First-principles data

At the r2SCAN level, Sr2Ag4InGa3 [P-4m2] shows a (ρλ)_max (worst transport axis) of 40.7 ×10⁻¹⁶ Ω m².
According to r2SCAN, Ta3V3Ir2 [R32] has a density of electronic states at εF of 0.43 per eV per atom.
At the r2SCAN+rVV10 level, Rb2AgBaCl5 [Cmc21] shows an energy above the convex hull of 46 meV atom⁻¹, a cohesive energy (E_coh) of 3.65 eV per atom and a calculated density of 3.58 g/cm3.
According to r2SCAN, Ag2ZrF8 [P-3m1] (remark: elastically unstable) has a 11 component of the elastic stiffness tensor in Voigt notation of 68.9 GPa, a 12 component of the elastic stiffness tensor in Voigt notation of 111 GPa, a 13 component of the elastic stiffness tensor in Voigt notation of 36.8 GPa, a 33 component of the elastic stiffness tensor in Voigt notation of 196 GPa, a 44 component of the elastic stiffness tensor in Voigt notation of 11.8 GPa and a 14 component of the elastic stiffness tensor in Voigt notation of 0.2 GPa.